DFT results

Task: estimate the r²SCAN result for SnTaFe<sub>2</sub> in Fm-3m, No. 225.
Answer: interband imaginary permittivity ε″ at 3 eV 22 and interband imaginary permittivity ε″ at 5 eV 11

Q: What does r²SCAN give for Rh14ZnAl in P4/mmm?
A: The enthalpy of formation is -0.17 eV/atom.

Task: estimate the r²SCAN result for Zn<sub>5</sub>PtSc<sub>6</sub> in Cmmm, No. 65.
Answer: reflectivity at 450 nm 43 %, reflectivity at 550 nm 47 %, reflectivity at 633 nm 49 % and reflectivity at 650 nm 50 %

Q: What does r²SCAN+U give for SrEuNiO2Br2 in I4mm?
A: The number of electrons in occupied 5d states per Eu atom is 1.0, the Eu 5d-band center vs. VBM (occupied states) is -5.16 eV, the number of electrons in occupied 4f states per Eu atom is 6.9, the Eu 4f-band center vs. VBM (occupied states) is -0.11 eV, the number of electrons in occupied 3d states per Ni atom is 8.3 and the Ni 3d-band center vs. VBM (occupied states) is -5.08 eV.

Q: What does r²SCAN give for ScAs<sub>3</sub>O<sub>9</sub> in Cc, No. 9?
A: The Bader volume averaged over Sc sites is 8.5 Å³, the Bader volume averaged over As sites is 8.0 Å³ and the Bader volume averaged over O sites is 17.3 Å³.

Q: What does r²SCAN give for Zn<sub>4</sub>RbAs<sub>2</sub>P in P4/mmm, No. 123?
A: The number of electrons in occupied 4p states per Rb atom is 6.0, the Rb 4p-band center vs. VBM (occupied states) is -11.93 eV, the number of electrons in occupied 3d states per Zn atom is 10, the Zn 3d-band center vs. VBM (occupied states) is -7.47 eV, the number of electrons in occupied 4s states per As atom is 1.8 and the As 4s-band center vs. VBM (occupied states) is -10.58 eV.

Q: What does r²SCAN give for Ba4AgIn in C2/c?
A: The cell volume per atom is 47.3 Å^3/atom.

Task: estimate the r²SCAN result for La<sub>2</sub>Ge<sub>2</sub>Si in C2/m, No. 12.
Answer: free-carrier plasma energy without interband screening 3.09 eV, unscreened plasma energy (minimum over polarisation directions) 2.10 eV, first (lowest) plasmon energy 13.72 eV, total solar absorptance of an opaque surface 46 %, visible light transmittance of a 10 nm film 26 % and spectral width of the indefinite-permittivity range 0.00 eV

Task: estimate the r²SCAN result for Ir<sub>6</sub>NiCo<sub>5</sub> in Immm, No. 71.
Answer: ρ × λ (worst axis) 11.2 ×10⁻¹⁶ Ω m²

Q: What does r²SCAN+U give for CsVO<sub>5</sub>P in P2<sub>1</sub>2<sub>1</sub>2<sub>1</sub>, No. 19?
A: The mean combined spin moment of each V atom and the polarization it induces is 1 μ_B.

Task: estimate the r²SCAN result for TiTaNb4 in C2/m.
Answer: single-crystal elastic constant C44 27.2 GPa, single-crystal elastic constant C55 28.5 GPa, single-crystal elastic constant C66 12.2 GPa, single-crystal elastic constant C15 17.3 GPa, single-crystal elastic constant C25 3.6 GPa and single-crystal elastic constant C35 -15.5 GPa

Q: What does r²SCAN+rVV10 give for C<sub>2</sub>H<sub>12</sub>FeN<sub>10</sub>O<sub>6</sub> in P-1, No. 2?
A: The single-crystal elastic constant C24 is 1.1 GPa, the single-crystal elastic constant C25 is -1.4 GPa, the single-crystal elastic constant C26 is -8.7 GPa, the single-crystal elastic constant C34 is -6.2 GPa, the single-crystal elastic constant C35 is -5.6 GPa and the single-crystal elastic constant C36 is -7.8 GPa.